Cs₂SbOF₅ (100) (I4mm, #107), 6.3 Å slab by HISS (remark: doubtful: it includes the strain energy of another functional's geometry) => surface energy per unit area 0.10 J/m²
SrCoO6At (P312), (11-20) surface, 5.2 Å film by PBEsol => CBM depth below vacuum 5.26 eV
BaMoF₆, (11-20)-oriented slab, roughly 11 angstroms thick, using the ordered phase's crystallographic axes, outermost fluorine atoms replaced by bromine by r2SCAN => net magnetic moment μ 0.25 μB/atom
Zn₂GaPN₄ (100) (I-4, #82), 6.7 Å slab by HSE06 (remark: doubtful: the cell's symmetry or starting geometry may have kept it from a lower structure) => E_vac − E_VBM 6.67 eV